1. fluorite-type SiO2 in Fm-3m: BKS (force field) relative total energy (P43212 phase taken as zero) 749.7 meV per atom